DFT results

Task: estimate the SCAN+rVV10 result for monoclinic MnBeTe2 (space group No. 8) (remark: not the ground state).
Answer: net spin moment 1.25 μB per atom

Q: What does HISS+SOC give for the (100) surface of CuInTe2 (space group Pmn21) (6.6 Å film) (remark: doubtful: it includes the strain energy of another functional's geometry)?
A: The surface energy is 0.31 J m-2.

Task: estimate the PET-MAD-S 1.6+D3(BJ) (machine-learned potential) result for a 2D sheet of In2Te5(II) (space group No. 15) (2-layer slab).
Answer: cleaving energy 0.33 J m-2

Q: What does HSE06 give for the (10-10) face of hexagonal ZrCu3 (space group No. 194) (9.7 Å thin film)?
A: The computed band gap is 0.00 eV.

Q: What does rMS-RPBEl give for rhombohedral Al2Mo4W (space group No. 160)?
A: The D(E) averaged from about 0.4 eV below to about 0.4 eV above EF is 0.789 states/eV per atom.

Task: estimate the r2SCAN+SOC result for the (10-10) surface of YSc2S3 (space group P-3m1) (12.9 Å film) (remark: doubtful: it includes the strain energy of another functional's geometry).
Answer: surface energy 1.21 J m-2

Task: estimate the rev-vdW-DF2 result for C_i[0] in cubic Cr3As (space group No. 223) (32-atom supercell, elemental reference states) (remark: doubtful: it includes the strain energy of another functional's geometry).
Answer: formation energy 4.07 eV

Task: estimate the SevenNet-0 (machine-learned potential) result for tetragonal WFe2Al (space group No. 123).
Answer: mean atomic volume 13.1 Å^3/atom

Task: estimate the HISS result for a 2D sheet of trigonal Li2ReBr6 (space group No. 162) (1 layer thick) (remark: not the ground state).
Answer: maximum local spin moment 2.371 μB

Task: estimate the r²SCAN result for La3Al2Tl2Sn2 (space group Cm).
Answer: mean atomic volume 28.6 Å^3/atom

Task: estimate the HSE12 result for the (100) face of tetragonal HgTlCl (space group No. 129) (4.4 Å thin film) (remark: doubtful: it includes the strain energy of another functional's geometry).
Answer: surface energy 0.10 J m-2

Task: estimate the r²SCAN result for Cu substituting for Ni in hcp Ni (space group P63/mmc) (1 in 36).
Answer: a 2.445 Å, cell length c 4.074 Å, average distance from the dopant site to its 12 nearest neighbors 2.474 Å and relative change in mean atomic volume 0.211 %

Q: What does rVV10 give for rhombohedral In2ZrI6 (space group No. 148) (remark: doubtful)?
A: The orientationally averaged effective hole mass (harmonic average) is 0.626 m_e.

Q: What does r²SCAN give for the (100) face of tetragonal HfAsP (space group No. 129) (3.6 Å thin film)?
A: The surface energy is 0.79 J m-2.

Task: estimate the r²SCAN result for the (100) face of monoclinic Hf2PtAu (space group No. 11) (10.2 Å thin film).
Answer: surface energy 1.73 J m-2

Task: estimate the LDA result for orthorhombic VMoB2 (space group No. 26) (remark: doubtful: it includes the strain energy of another functional's geometry).
Answer: ΔH_mix relative to VB (Pnma) and MoB (Pnma) -22.34 meV/atom

Task: estimate the LDA result for Ga_Hg in tetragonal AgHg2AlSe4 (space group No. 121) (1 of 8 replaced) (remark: doubtful: it includes the strain energy of another functional's geometry).
Answer: energy of substitution -0.17 eV

Q: What does PBEsol+D3(BJ)-ATM give for tetragonal HfSiO4 (space group No. 141)?
A: The computed largest spacing between adjacent energy levels near the Fermi level is 5.419 eV and the computed E_LUMO − E_HOMO is 5.419 eV.
Experimentally, HfSiO4 (amorphous) has a band gap of 6.0 eV.

Task: estimate the SevenNet-0 (machine-learned potential) result for Eu2O2S (space group P-3m1).
Answer: enthalpy of formation -2.48 eV atom⁻¹

Task: estimate the PBEsol result for Ag_Mg in tetragonal BaCa4Mg (space group No. 123) (1 of 4 replaced).
Answer: energy of substitution -0.26 eV

Task: estimate the rev-vdW-DF2 result for tetragonal TiS (space group No. 109) (remark: doubtful: it includes the strain energy of another functional's geometry).
Answer: enthalpy of formation -1.66 eV atom⁻¹
When TiS (NiAs type, P63/mmc) is measured, the formation enthalpy is -271.96 kJ/mol (298 K).

Task: estimate the GAM result for monoclinic TaNbNi2Al4 (space group No. 8).
Answer: D(E) averaged from about 0.4 eV below to about 0.4 eV above EF 0.751 states/eV per atom

Q: What does vdW-DF2 give for Cl_Se in trigonal NbSn4S8Se2 (space group No. 164) (1 of 6 replaced)?
A: The D(E) averaged from about 0.4 eV below to about 0.4 eV above EF is 0.262 states/eV per atom.

Q: What does r2SCAN+D3(BJ) give for a 2D sheet of rhombohedral InSb2Te4 (space group No. 166) (2-layer slab) (remark: doubtful: two programs disagree under rev-vdW-DF2)?
A: The cleaving energy is 0.38 J m-2.